amorphous InGaZnO4, Ga atom (bonded to 4 O; 2.71 Å from the defect) at an O vacancy (charge +2; the missing O was bonded to 1 In and 2 Zn; nearest metals In at 2.2 Å, Zn at 2.4 Å, Zn at 2.5 Å, Ga at 2.7 Å and Ga at 2.8 Å); r2SCAN (remark: such values missed their lab check; a learned potential made the glass); C_Q(⁷¹Ga): 25.1 MHz; electric-field-gradient (EFG) asymmetry η: 0.35
non-crystalline In-Ga oxide of metal composition In:Ga = 3:1, Ga atom (bonded to 4 O; 3.31 Å from the defect) at interstitial H (charge +1; as a hydroxyl; nearest metals In at 2.8 Å, Ga at 2.9 Å, In at 2.9 Å, In at 3.1 Å and In at 3.1 Å); HSE06 on r2SCAN geometries (remark: such values missed their lab check; a learned potential made the glass; includes a lasting rearrangement of the glass); C_Q(⁷¹Ga): -11.4 MHz
non-crystalline Ga2O3, Ga atom (bonded to 5 O at 1.87 to 2.06 Å), defect-free, quenched sample 1; r2SCAN with semicore states (remark: such values missed their lab check; a learned potential made the glass); C_Q(⁷¹Ga): -12.2 MHz
non-crystalline In-Ga oxide of metal composition In:Ga = 1:5, Ga atom (bonded to 4 O; 3.81 Å from the defect) at interstitial H (charge -1; as a hydroxyl; nearest metals Ga at 2.6 Å, Ga at 2.6 Å, In at 2.8 Å, Ga at 3.1 Å and Ga at 3.1 Å); LAK on r2SCAN geometries (remark: such values missed their lab check; a learned potential made the glass; metals trap two of the electrons, and in HSE06 such forms are almost never as stable as charge +1); C_Q(⁷¹Ga): -19.7 MHz
non-crystalline Ga-Zn oxide of metal composition Ga:Zn = 1:5, Ga atom (bonded to 4 O; 3.82 Å from the defect) at an O vacancy holding two H (charge +2; as one H on metal and a hydroxyl; the missing O was bonded to 2 Ga and 1 Zn; nearest metals Ga at 1.4 Å, Zn at 1.9 Å, Ga at 2.3 Å, Zn at 3.6 Å and Zn at 3.6 Å); HSE06 on r2SCAN geometries (remark: such values missed their lab check; a learned potential made the glass; includes a lasting rearrangement of the glass); C_Q(⁷¹Ga): 16.4 MHz
amorphous In-Ga-Zn oxide (In:Ga:Zn = 1:2:1), Ga atom (bonded to 4 O; to 5 O without the defect; 3.68 Å from the defect) at interstitial H (charge -1; as a hydroxyl; nearest metals Ga at 2.3 Å, Zn at 2.3 Å, In at 2.6 Å, Ga at 2.8 Å and Ga at 3.0 Å); r2SCAN (remark: such values missed their lab check; a learned potential made the glass; it may ionize in a larger cell; metals trap two of the electrons, and in HSE06 such forms are almost never as stable as charge +1); C_Q(⁷¹Ga): 15.6 MHz; electric-field-gradient (EFG) asymmetry η: 0.37
In-Ga-Zn oxide (amorphous, 1:3:2 metal atomic ratio), Ga atom (bonded to 4 O at 1.82 to 1.93 Å), defect-free, quenched sample 5; HSE06 on r2SCAN geometries (remark: such values missed their lab check; a learned potential made the glass); C_Q(⁷¹Ga): -20.6 MHz
non-crystalline Ga-Zn oxide of metal composition Ga:Zn = 5:1, Ga atom (bonded to 5 O; 3.07 Å from the defect) at interstitial H (charge +1; as a hydroxyl; nearest metals Ga at 2.5 Å, Ga at 2.5 Å, Zn at 2.6 Å, Zn at 2.9 Å and Ga at 3.1 Å); r2SCAN (remark: such values missed their lab check; a learned potential made the glass); C_Q(⁷¹Ga): -17.2 MHz; electric-field-gradient (EFG) asymmetry η: 0.49
non-crystalline In-Ga oxide of metal composition In:Ga = 2:1, Ga atom (bonded to 4 O; 2.87 Å from the defect) at an O vacancy holding one H (charge +1; as H on metal; the missing O was bonded to 3 In and 1 Ga; nearest metals In at 2.1 Å, Ga at 2.1 Å, In at 2.4 Å, In at 2.6 Å and In at 3.3 Å); r2SCAN (remark: such values missed their lab check; a learned potential made the glass); C_Q(⁷¹Ga): 16.4 MHz; electric-field-gradient (EFG) asymmetry η: 0.52
amorphous In-Ga-Zn oxide (In:Ga:Zn = 2:1:1), Ga atom (bonded to 5 O; 3.30 Å from the defect) at interstitial H (charge -1; as H on metal; nearest metals Zn at 1.7 Å, Zn at 1.8 Å, In at 2.1 Å, In at 3.1 Å and In at 3.3 Å); r2SCAN (remark: such values missed their lab check; a learned potential made the glass; usually not the lowest form at this charge); C_Q(⁷¹Ga): 17.3 MHz; electric-field-gradient (EFG) asymmetry η: 0.15
amorphous Ga-Zn oxide (Ga:Zn = 1:1), Ga atom (bonded to 4 O at 1.78 to 1.89 Å), defect-free, quenched sample 1; LAK on r2SCAN geometries (remark: such values missed their lab check; a learned potential made the glass); C_Q(⁷¹Ga): -20.6 MHz
non-crystalline In-Ga oxide of metal composition In:Ga = 1:1, Ga atom (bonded to 4 O; 2.54 Å from the defect) at an O vacancy (charge +2; the missing O was bonded to 2 In and 1 Ga; nearest metals In at 2.1 Å, Ga at 2.5 Å, In at 2.6 Å, In at 3.2 Å and In at 3.3 Å); LAK on r2SCAN geometries (remark: such values missed their lab check; a learned potential made the glass; includes a lasting rearrangement of the glass); C_Q(⁷¹Ga): -12.8 MHz
non-crystalline Ga-Zn oxide of metal composition Ga:Zn = 2:1, Ga atom (neighbours O at 1.83, 1.84 and 1.91 Å; H at 1.55 Å; nearest metal Zn at 3.05 Å; 1.55 Å from the defect) at an O vacancy holding two H (charge 0; as two H on metals; the missing O was bonded to 3 Ga; nearest metals Ga at 1.9 Å, Ga at 2.0 Å, Ga at 2.4 Å, Ga at 3.3 Å and Ga at 3.4 Å); HSE06 on r2SCAN geometries (remark: such values missed their lab check; a learned potential made the glass); C_Q(⁷¹Ga): -18.9 MHz; electric-field-gradient (EFG) asymmetry η: 0.75
amorphous In-Ga-Zn oxide (In:Ga:Zn = 4:2:3), Ga atom (bonded to 5 O; 3.56 Å from the defect) at an O vacancy holding one H (charge +1; as H on metal; the missing O was bonded to 1 In, 1 Ga and 1 Zn; nearest metals Ga at 1.9 Å, Zn at 2.3 Å, In at 2.6 Å, Zn at 3.0 Å and In at 3.5 Å); r2SCAN (remark: such values missed their lab check; a learned potential made the glass); C_Q(⁷¹Ga): 19.0 MHz; electric-field-gradient (EFG) asymmetry η: 0.28
In-Ga-Zn oxide (amorphous, 2:2:1 metal atomic ratio), Ga atom (bonded to 4 O at 1.82 to 1.88 Å), defect-free, quenched sample 1; r2SCAN with semicore states (remark: such values missed their lab check; a learned potential made the glass); C_Q(⁷¹Ga): 13.4 MHz
non-crystalline In-Ga oxide of metal composition In:Ga = 1:2, Ga atom (bonded to 4 O at 1.85 to 1.86 Å), defect-free, quenched sample 1; LAK on r2SCAN geometries (remark: such values missed their lab check; a learned potential made the glass; the sign means little, as η is near 1); C_Q(⁷¹Ga): -13.6 MHz
amorphous In-Ga-Zn oxide (In:Ga:Zn = 2:1:2), Ga atom (bonded to 4 O; 2.59 Å from the defect) at interstitial H (charge -1; as a hydroxyl; nearest metals Zn at 2.5 Å, In at 2.6 Å, Ga at 2.6 Å, Zn at 2.6 Å and Zn at 2.7 Å); LAK on r2SCAN geometries (remark: such values missed their lab check; a learned potential made the glass; it may ionize in a larger cell; metals trap two of the electrons, and in HSE06 such forms are almost never as stable as charge +1; the sign means little, as η is near 1); C_Q(⁷¹Ga): -14.6 MHz
In-Ga-Zn oxide (amorphous, 2:3:1 metal atomic ratio), Ga atom (bonded to 4 O at 1.83 to 1.92 Å), defect-free, quenched sample 1; r2SCAN (remark: such values missed their lab check; a learned potential made the glass); C_Q(⁷¹Ga): -24.1 MHz; electric-field-gradient (EFG) asymmetry η: 0.74
In-Ga-Zn oxide (amorphous, 10:1:1 metal atomic ratio), Ga atom (bonded to 4 O; 2.62 Å from the defect) at interstitial H (charge +1; as a hydroxyl; nearest metals Zn at 2.4 Å, In at 2.6 Å, Ga at 2.6 Å, In at 2.7 Å and In at 2.8 Å); LAK on r2SCAN geometries (remark: such values missed their lab check; a learned potential made the glass); C_Q(⁷¹Ga): 11.8 MHz
non-crystalline Ga-Zn oxide of metal composition Ga:Zn = 1:2, Ga atom (bonded to 4 O; 2.88 Å from the defect) at interstitial H (charge -1; as H on metal; nearest metals Zn at 1.6 Å, Zn at 1.8 Å, Ga at 2.8 Å, Ga at 2.9 Å and Ga at 3.1 Å); r2SCAN (remark: such values missed their lab check; a learned potential made the glass; usually not the lowest form at this charge); C_Q(⁷¹Ga): -10.3 MHz; electric-field-gradient (EFG) asymmetry η: 0.29